Simulation summary

## tetragonal Sc₂TiGa in P4/mmm, No. 123
hybrid DFT (HSE06) results
bulk modulus: 84 GPa

## Na2AlI3 in Immm
PET-MAD-S 1.6 (machine-learned potential) results
bulk modulus: 18 GPa

## tetragonal Y₂PtZn in P4/mmm, No. 123
DFT (PBEsol) results
bulk modulus: 88 GPa

## tetragonal Al₂S₂Te in I4₁md, No. 109
hybrid DFT (HSE06) results
bulk modulus: 29 GPa

## Ta2W4Ti in R-3m
PET-OMat-S (machine-learned potential) results
bulk modulus: 229 GPa

## tetragonal W₅Ru₃ in P4̄m2, No. 115
DFT (PBEsol) results
bulk modulus: 325 GPa

## Pt7Zn in Fm-3m
hybrid DFT (HSE06) results
bulk modulus: 256 GPa

## tetragonal MgLaSn₂ in P4/mmm, No. 123
MACE-MPA-0 (machine-learned potential) results
bulk modulus: 47 GPa

## Y2NiZn in Fm-3m
SOGGA results
bulk modulus: 80 GPa

## monoclinic Pb₂MgSn₃Se₆ in C2/m, No. 12
DFT (PBEsol) results
bulk modulus: 52 GPa

## tetragonal CaIrNiSi₂ in I4̄m2, No. 119
DFT (PBEsol) results
bulk modulus: 129 GPa

## orthorhombic TiTaW₄ in Cmmm, No. 65
EAM (force field) results
bulk modulus: 241 GPa

## CdInAlSe3Te in P1
PET-OMat-S (machine-learned potential) results
bulk modulus: 27 GPa

## MoRuSi in I4mm
DFT (PBEsol) results
bulk modulus: 277 GPa

## tetragonal Tl₂ZnSiTe₄ in I4̄2m, No. 121
SevenNet-0 (machine-learned potential) results
bulk modulus: 24 GPa

## hexagonal close-packed Pd
DFT (LDA) results
bulk modulus: 224 GPa
measured: Pd (fcc, Fm-3m): bulk modulus = 189 GPa